Crystal  Space group  Case  Method  Γ_4ph/Γ_total of heat-carrying phonons at 100 K (r2SCAN+U, BTE) [%]  Λ50 (r2SCAN+U phonon BTE, 100 K) [nm]
triclinic K4Fe(P3O9)2·4H2O  P-1  temperature: 100  r2SCAN+U  25.8  24.9